Cs4Sn3PbI12 [Pm] by DFT (PBE) → electron effective mass 0.57 m_e
Ca4Ag2PbBi [R-3m], Pd substituting for Ag, 1 in 8 by DFT (PBE) → substitution energy -0.23 eV
TiWCN [P3m1] by DFT-LDA → density of states within about 0.4 eV of the Fermi level 0.493 states/eV per atom, largest spin moment on one atom 0.000 μB
ScCo3B2 [P6/mmm] by rSCAN → density of states within about 0.4 eV of the Fermi level 0.520 states/eV per atom
Cs2PtCl3F3 [Fmm2] by r2SCAN meta-GGA (remark: doubtful: the cell and its end members may not have kept one structure) → energy of mixing from Cs2PtF6 and Cs2PtCl6 in the Fm-3m structure 33.09 meV/atom
orthorhombic palladium monosilicide, (001) face, 18.3 Å film by DFT (PBEsol) → calculated band gap 0.00 eV [lab value: bulk PdSi (B31, Pnma): band gap 0 eV (a metal, no gap)]
Pt2Se3Te [P3m1], atomically thin sheet, 1 layer by PBE+D3(BJ) (remark: doubtful) → ionization potential 4.94 eV
GaBP2 [P-4m2] by DFT (PBEsol) → shear modulus (Hill average) 84.03 GPa, Young's modulus (Hill average) 203.4 GPa, Poisson's ratio (Hill average) 0.211, longitudinal speed of sound in a polycrystal 7.742 km/s, transverse speed of sound in a polycrystal 4.688 km/s, elastic Debye temperature 619.1 K
TaSnS2 [P63/mmc], (11-20) surface, 8.2 Å film by DFT (PBEsol) → work function 4.13 eV
ScAl3N4 [Pmm2], neutral V(Sc) center, 32-atom cell, from the pure elements by MACE-MPA-0 (machine-learned potential) → formation energy 8.13 eV
TiPtSiGe [Pmc21], (010) surface, 13.1 Å film by PET-OMAD-S (machine-learned potential) → surface energy 1.61 J/m2
TiPtSi [Pnma], (010) face, 5.7 Å film by DFT (PBEsol) (remark: doubtful: it includes the strain energy of another functional's geometry) → surface energy 2.64 J/m2
TaMoS4 [C2/m] by PET-MAD-S 1.6 (machine-learned potential) (remark: doubtful: it includes the strain energy of another functional's geometry) → formation energy -1.11 eV/atom
NaS2 [I-42d], (110) surface, 3.4 Å film by PBE+D3 → calculated band gap 2.34 eV
chalcopyrite CdGeAs2 [I-42d], (110) surface, 8.4 Å film by DFT-LDA → ionization potential 5.03 eV
gamma-silver(I) iodide by DFT (PBEsol) → lattice constant a 6.448 Å, density 5.817 g/cm³, mean distance to the nearest neighbour 2.792 Å, mean distance from Ag to its 4 nearest neighbours 2.792 Å [lab value: a = 6.47 Å (cF8), density 5.67 g/cm³ (miersite, calculated from X-ray cell)]
AlGaH6 [Imma] by DFT (PBEsol) → formation energy 0.10 eV/atom
Si3Ge [P-4m2] by DFT (PBE) → density 3.080 g/cm³, mean distance to the nearest neighbour 2.386 Å, mean distance from Ge to its 4 nearest neighbours 2.414 Å, mean distance from Si to its 4 nearest neighbours 2.389 Å
NbMoN2 [Pmm2], neutral V(N) center (next to 2 Mo and 4 Nb), 32-atom cell by DFT (PBE) → density of states within about 0.4 eV of the Fermi level 0.409 states/eV per atom
Sn2SSe3 [P-3m1], Cl(Se) center (site 3 of 3), 5.56% Cl by HSE06+D3(BJ) → calculated widest gap near the Fermi level 0.788 eV, calculated gap between filled and empty levels 0.000 eV
TiNiSi2 [Pmn21], (100) surface, 7.6 Å film by PET-OMat-S (machine-learned potential) → surface energy 1.40 J/m2
Hf2Ag [I4/mmm] by r2SCAN meta-GGA → density of states within about 0.2 eV of the Fermi level 0.354 states/eV per atom, mean Fermi velocity 5.052 10⁵ m/s
GeSi7 [R3], neutral Si(Ge) center, 32-atom cell, Ge-rich by DFT (PBEsol) → formation energy -0.18 eV
HfSnS2Se2 [Cm], atomically thin sheet, 1 layer by DFT-LDA → cleavage energy 0.26 J/m2